Simulation summary

Within mBEEF, MgZrTiO5 [Cmc21] is found to have an enthalpy of mixing ΔH_mix from the Cmcm end members MgTi2O5 and MgZr2O5 of 13.60 meV atom⁻¹.